DFT results

Task: estimate the r²SCAN+rVV10 on r²SCAN geometries result for cleavage on the (211) plane of cobalt monoaluminide (Pm-3m, no. 221) (both surfaces Co–Al terminated, initial interplanar distance 1.15 Å at the cleavage plane) (remark: not checked against measurements; alternating moments, which are left out, would lower it).
Answer: rigid work of separation (both faces together, unrelaxed) 6.57 J/m² and peak traction (in rigid separation, estimated at r2SCAN's peak opening) 40.6 GPa

Q: What does r²SCAN+rVV10 on r²SCAN geometries give for cleavage on the (100) plane of ruthenia (P42/mnm, no. 136) (tetragonal rutile structure, split between adjacent oxygen planes spaced 0.50 Å apart) (remark: not checked against measurements; alternating moments, which are left out, would lower it)?
A: The rigid work of separation (both faces together, unrelaxed) is 4.94 J/m² and the peak traction (in rigid separation, estimated at r2SCAN's peak opening) is 39.3 GPa.

Q: What does PBEsol on rescaled r²SCAN geometries give for cleavage on the (211) plane of strontium difluoride (Fm-3m, no. 225) (CaF2 prototype, layer spacing at the cut 1.18 Å, each side ending in a mixed Sr/F plane) (remark: not checked against measurements)?
A: The rigid work of separation (both faces together, unrelaxed) is 2.26 J/m² and the peak traction (in rigid separation, estimated at r2SCAN's peak opening) is 11.2 GPa.